First-principles data

[DFT (LDA)] C13H12N2O2 [P-1, triclinic], ε_biax = +2.4% in the (001) plane, all other strains zero: hole effective mass (harmonic mean over directions) = 5.804 m_0
[revTPSS] Al2TaNbO8 [Cm, monoclinic], ε_biax = -3% in the (100) plane, all other strains zero: hole effective mass (harmonic mean over directions) = 2.709 m_0